Simulation summary

Ta2Nb3VN6 (P-6m2) | PET-OMat-S (machine-learned potential) | lowest optical phonon at the zone centre (negative if imaginary): 63.76 cm⁻¹
TaRuNiCu (Pmmm, orthorhombic) | PBEsol | lowest optical phonon at the zone centre (negative if imaginary): 146.7 cm⁻¹ | electron-phonon coupling constant λ: 0.095 | electrons' mean free path at 300 K: 27.30 nm
MnWF6 (R-3, rhombohedral) | PBEsol | lowest optical phonon at the zone centre (negative if imaginary): 50.73 cm⁻¹
ScZr3O (Pm-3m, cubic) | r2SCAN | lowest optical phonon at the zone centre (negative if imaginary): 128.1 cm⁻¹
L12 Pt3Pb | optB88-vdW | lowest optical phonon at the zone centre (negative if imaginary): 74.98 cm⁻¹
CsZnTlCl4 (I4mm, tetragonal) | LDA | lowest optical phonon at the zone centre (negative if imaginary): 30.97 cm⁻¹
HfZr2SiC4 (P3m1, trigonal) | r2SCAN | lowest optical phonon at the zone centre (negative if imaginary): 53.15 cm⁻¹
La2Y2PSbBi2 (P2/m), -2.4% biaxial strain in the (100) plane | r2SCAN | lowest optical phonon at the zone centre (negative if imaginary): 55.16 cm⁻¹